First-principles data

Formula & Symmetry & Method & Remark & Enthalpy of mixing ΔH$_{mix}$ from the Pmm2 end members PbSnS$_{2}$ and PbSnSe$_{2}$ [meV/atom] \\
\hline
Pb2Sn2Se3S & I4/mmm & rev-vdW-DF2 & doubtful: it includes the strain energy of another functional's geometry & 4.444 \\